compound, case, theory, remark, result
CH3CH2I(ads) → CH2CH2I(ads) + H(ads) on Ru(0001) at a CH3 precoverage of 5.9 nm⁻², 1.02 nm² surface supercell, RPBE//rev-vdW-DF2, any barrier to entering the layer is left out; the saddle is mainly another motion than the bond's breaking; further bonds break past the saddle; the top lies below the separated reactants or products, energy of the transition state relative to the gas-phase reactant 0.32 eV
elementary step MoCl4* → MoCl3* + Cl* on O-covered Mo(110) with 6.2 preadsorbed O atoms per nm², 1.12 nm² surface supercell, rev-vdW-DF2, "this method missed its lab check on clean surfaces' barriers; the layer rearranges into a higher form than its reference, and a lower one may exist", "energy of the transition state relative to the gas-phase reactant -4.29 eV; energy of the transition state less that on the clean surface, both relative to the gas 1.29 eV"
the reaction C2H2* → 2 CH* on Rh(111) precovered with 4.0 N per nm², 1.01 nm² cell, RPBE//rev-vdW-DF2, the saddle has no imaginary mode on a rigid slab; any barrier to entering the layer is left out; DFT didn't follow the whole path, energy of the transition state relative to the gas-phase reactant -1.16 eV